Computed values

Cs2CdCl2Br2 in I4/mmm | HSE06 | me* 0.45 m_e